Simulation summary

In8Pd6Li in R-3 by r2SCAN, with independent particles -> thin-film extinction coefficient (k) at λ = 365 nm 2.71, index of refraction of the film at 365 nm 1.51
BaLa2O2 in I4/mmm by r2SCAN, with independent particles -> thin-film extinction coefficient (k) at λ = 365 nm 0.72, index of refraction of the film at 365 nm 1.32